First-principles data

SnO$_2$:Ti (P42/mnm, 2.08% of Sn sites, [Ti] = 5.7×10²⁰ cm⁻³), neutral dopants arranged periodically, fixed undoped r2SCAN cell, without spin-orbit interaction by TASK on r2SCAN geometries (remark: not checked against measurements) => dopant scattering potential for electrons (rms matrix element times cell volume, between states 0.57 Å⁻¹ apart and 1.07 eV from the band edge) 59 eV Å³
the reaction HCl* + O* → OH* + Cl* on W(110) by rev-vdW-DF2 (remark: this method missed its lab check; no saddle, as the path falls straight to the products; the top lies below the separated reactants or products) => energy of the proposed path's top above the separately adsorbed reactants -0.16 eV